DFT results

## BaCu₈P₄ [No. 2], (100) surface plane, slab thickness = 10.1 Å
PET-OMat-S (machine-learned potential) results
γ_surf: 0.9 J/m²

## RhSn₄ [No. 142], (110) surface plane, slab thickness = 6.6 Å
PBEsol results
γ_surf: 0.8 J/m²

## NiPS [No. 14], (110) surface plane, slab thickness = 7.7 Å
r2SCAN+rVV10 results
γ_surf: 1.1 J/m²

## Ir₃Pt [No. 139], (100) surface plane, slab thickness = 5.8 Å
PBEsol results
γ_surf: 3.0 J/m²

## ScHfRhZn [No. 99], (110) surface plane, slab thickness = 6.9 Å
optPBE-vdW results
remark: doubtful: it includes the strain energy of another functional's geometry
γ_surf: 1.5 J/m²

## LaRh₂P₂ [No. 129], (100) surface plane, slab thickness = 10.4 Å
HSE06 results
remark: doubtful: it includes the strain energy of another functional's geometry
γ_surf: 1.1 J/m²

## double perovskite Ba₂YMoO₆, (110) surface plane, slab thickness = 8.8 Å
HSE06 results
remark: doubtful: it includes the strain energy of another functional's geometry
γ_surf: 1.1 J/m²

## CaNi₂In₂ [No. 12], (010) surface plane, slab thickness = 7.9 Å
PBEsol results
γ_surf: 1.1 J/m²

## ScAu₅ [No. 189], (101̄0) surface plane, slab thickness = 17.3 Å
WC results
remark: doubtful: it includes the strain energy of another functional's geometry
γ_surf: 1.5 J/m²

## AuCrTe₂ [No. 166], (112̄0) surface plane, slab thickness = 5.9 Å
AM05 results
remark: doubtful: it includes the strain energy of another functional's geometry
γ_surf: 0.5 J/m²

## Ta3Mo8 [C2/m], (110) surface, 8.3 Å film
SG4 results
remark: doubtful: it includes the strain energy of another functional's geometry
γ_surf: 3.5 J/m²

## SrAgVTe3 [P21/m], (001) surface, 9.4 Å film
HISS results
remark: doubtful: it includes the strain energy of another functional's geometry
γ_surf: 0.2 J/m²